Simulation summary

| Formula | Case | Functional | Remark | Result |
|---|---|---|---|---|
| gaseous MnCp(NH2) | name: amido(cyclopentadienyl)manganese | ωB97X-D3(BJ) | - | min. Mn-C distance (centre to ligand) 2.365 Å; maximum centre-to-ligand Mn–C distance 2.371 Å; Mn–N interatomic distance 1.901 Å; ∠(Cp_cent–Mn–N) 180 ° |
| gaseous MnMe(CO)4⁺ | quartet, cation of: tetracarbonyl(methyl)manganese | ωB97X-D3(BJ) | a ground state's spin is unsure | min. Mn-C distance (centre to ligand) 2.025 Å; maximum centre-to-ligand Mn–C distance 2.238 Å; smallest ∠(C–Mn–C) 86 °; widest C–Mn–C angle 179 ° |
| gaseous MnEt(CO)5 | - | PBE0-D3(BJ) | - | d_min(Mn-C), central atom to ligand 1.808 Å; longest Mn–C distance from central atom to ligand 2.191 Å; intrinsic atomic orbital partial charge on the central manganese 0.47 e; Bader charge of the central Mn atom 0.98 e |
| gaseous Mn(CO)4⁻ | triplet, anion of: tetracarbonylmanganese | ωB97X-D3(BJ) | - | min. Mn-C distance (centre to ligand) 1.782 Å; maximum centre-to-ligand Mn–C distance 1.832 Å; smallest ∠(C–Mn–C) 96 °; widest C–Mn–C angle 155 ° |